Computed values

Task: estimate the HSE06 on r2SCAN geometries result for an O atom (bonded to 1 In and 2 Ga; 2.91 Å from the defect) at an O vacancy holding one H (charge -1; as H on metal; the missing O was bonded to 1 In, 1 Ga and 2 Zn; nearest metals Zn at 1.7 Å, Ga at 2.0 Å, Zn at 2.3 Å, In at 2.5 Å and Zn at 3.2 Å) in amorphous InGaZnO4 of low density (4.75 g/cm³) (remark: such values missed their lab check; a learned potential made the glass; it may ionize in a larger cell; metals trap two of the electrons, and in HSE06 such forms are almost never as stable as charge +1).
Answer: ¹⁷O NMR quadrupolar coupling parameter C_Q 6.28 MHz